First-principles data

Within r2SCAN+rVV10 on rescaled rev-vdW-DF2 geometries, substitutional Zr at the Al site 2.1 Å below the Al/Co-terminated CoAl(110) surface (remark: the same calculation in rev-vdW-DF2 missed its lab check on pure metals; the slab may have a lower magnetic state) is found to have a Zr_Al defect formation energy with chemical potentials from solid Zr and solid Al of 0.89 eV and a solute segregation energy (zero at the corresponding site 4.1 Å deep, negative where this site is more stable) of -0.33 eV.